Computed values

r²SCAN gives cubic CrNiRuAl in F-43m, cubic a shear modulus of 99.5 GPa, a Young's modulus of 257 GPa, a Poisson ratio of 0.29, a density of 7.87 g/cm³, a hydrostatic bulk modulus of 206 GPa and a universal anisotropy index of 1.1.
r²SCAN predicts that rhombohedral LaPd4In2Al in R-3m, rhombohedral has a shear modulus of 30.4 GPa, a Young's modulus of 82.9 GPa, a Poisson ratio of 0.36, a density of 8.80 g/cm³, a hydrostatic bulk modulus of 99.4 GPa and a universal anisotropy index of 0.14.
r²SCAN gives triclinic Co5RhIr4 in P-1, triclinic a shear modulus of 143 GPa, a Young's modulus of 361 GPa, a Poisson ratio of 0.26, a density of 15.3 g/cm³, a hydrostatic bulk modulus of 252 GPa and a universal anisotropy index of 0.81.
r²SCAN gives cubic Hf4Co7Si6 in Im-3m, cubic a shear modulus of 131 GPa, a Young's modulus of 323 GPa, a Poisson ratio of 0.23, a density of 9.63 g/cm³, a hydrostatic bulk modulus of 200 GPa and a universal anisotropy index of 0.21.
r²SCAN predicts that tetragonal ordered Mg1.5Zn0.5Pd in P4/mmm, tetragonal has a shear modulus of 35.0 GPa, a Young's modulus of 92.1 GPa, a Poisson ratio of 0.32, a density of 6.00 g/cm³, a hydrostatic bulk modulus of 83.1 GPa and a universal anisotropy index of 3.3.
r²SCAN gives LaTiSi3 in P63/mmc a shear modulus of 77.0 GPa, a Young's modulus of 186 GPa, a Poisson ratio of 0.20, a density of 4.66 g/cm³, a hydrostatic bulk modulus of 104 GPa and a universal anisotropy index of 0.07.
r²SCAN+rVV10 predicts that cubic Li3TaS4 in P-43m, cubic has a shear modulus of 7.0 GPa, a Young's modulus of 17.7 GPa, a Poisson ratio of 0.26, a density of 2.54 g/cm³, a hydrostatic bulk modulus of 12.3 GPa and a universal anisotropy index of 3.4.
r²SCAN gives tetragonal Sc2Pd9Au in P4/mmm, tetragonal a shear modulus of 52.7 GPa, a Young's modulus of 143 GPa, a Poisson ratio of 0.35, a density of 11 g/cm³, a hydrostatic bulk modulus of 164 GPa and a universal anisotropy index of 1.5.